DFT results

The reaction O-W(NtBu)2(NMe2)* + NH3 → O-W(NtBu)(NH2)(NHtBu)(NMe2)* (addition across a double bond; following O-H* + W(NtBu)2(NMe2)2 → O-W(NtBu)2(NMe2)* + HNMe2; the grafted W is bonded to one O of the surface) on OH-terminated α-cristobalite SiO2(101) with 4.9 OH nm⁻² as single silanols (cell area 1.63 nm²) was studied in transition-state theory on r2SCAN+rVV10 (remark: not checked against measurements), where its log10 of the pseudo-first-order rate constant (s⁻¹) for reaction of a free site with the gas at 1 Torr and 100 °C equals -8.7, its log10 of the pseudo-first-order rate constant (s⁻¹) for reaction of a free site with the gas at 1 Torr and 200 °C equals -6.5, its log10 of the pseudo-first-order rate constant (s⁻¹) for reaction of a free site with the gas at 1 Torr and 300 °C equals -5.0 and its log10 of the pseudo-first-order rate constant (s⁻¹) for reaction of a free site with the gas at 1 Torr and 400 °C equals -3.9.